| compound | symmetry | case | method | result |
|---|---|---|---|---|
| Cu3Pt | C2/m, #12 | - | GGA-PBEsol | DOS within ~0.2 eV of E_F 0.364 states/eV per atom; ⟨v_F⟩ 6.655 10⁵ m/s |
| rutile-type RuO2 | - | - | GGA-PBEsol | DOS within ~0.2 eV of E_F 0.570 states/eV per atom |
| SnHgSe2 | R-3m | - | r²SCAN | DOS within ~0.2 eV of E_F 0.355 states/eV per atom; ⟨v_F⟩ 6.768 10⁵ m/s |
| WVSi4 | Cmmm, #65 | +0.5% uniaxial strain along [100] | r²SCAN | DOS within ~0.2 eV of E_F 0.306 states/eV per atom; total energy per atom referenced to zero strain 0.433 meV atom⁻¹; uniaxial stress (tension positive) 2.183 GPa |
| B2 AgCd | - | - | TPSS | DOS within ~0.2 eV of E_F 0.257 states/eV per atom; ⟨v_F⟩ 15.05 10⁵ m/s |
| Au3IrN | Pm-3m, #221 | - | r²SCAN | DOS within ~0.2 eV of E_F 0.640 states/eV per atom |
| ordered In0.5Al0.5AsN2 | P-4m2, #115 | - | GGA-PBE | DOS within ~0.2 eV of E_F 0.291 states/eV per atom |
| CoFeMo4B4 | P4/m, #83 | -1% biaxial strain in the (110) plane | revPBE | DOS within ~0.2 eV of E_F 0.550 states/eV per atom; spin polarization near the Fermi level -13.72 %; largest local spin magnetic moment μ_spin 1.869 μB |
| SnGe | P63mc | +2.4% uniaxial strain along [0001] | PW91 | DOS within ~0.2 eV of E_F 0.059 states/eV per atom; total energy per atom referenced to zero strain 5.109 meV atom⁻¹; uniaxial stress (tension positive) 2.236 GPa |
| Pt3CoSi4 | Pm, #6 | - | GGA-PBE | DOS within ~0.2 eV of E_F 0.283 states/eV per atom |
| InNa | R-3m, #166 | - | MS2 | DOS within ~0.2 eV of E_F 0.456 states/eV per atom; ⟨v_F⟩ 9.163 10⁵ m/s |
| ordered Zr0.5Hf0.5Si | Pmmm, #47 | - | GGA-PBE | DOS within ~0.2 eV of E_F 0.452 states/eV per atom; ⟨v_F⟩ 4.072 10⁵ m/s |